{"compound": "CuSnO₃", "space_group": "No. 9", "method": "r²SCAN+U", "shear modulus [GPa]": 73, "Young's modulus [GPa]": 193}
{"compound": "alpha-LiAlO2", "space_group": "R-3m", "method": "r²SCAN", "shear modulus [GPa]": 115, "Young's modulus [GPa]": 278}
{"compound": "Ba₂Zn₂Be₂Mn₂As₂Te₅", "space_group": "No. 119", "method": "r²SCAN+rVV10", "shear modulus [GPa]": 29, "Young's modulus [GPa]": 73}
{"compound": "Fr3RaPt2PbSb3", "space_group": "Pm", "method": "r²SCAN+rVV10", "shear modulus [GPa]": 9, "Young's modulus [GPa]": 23}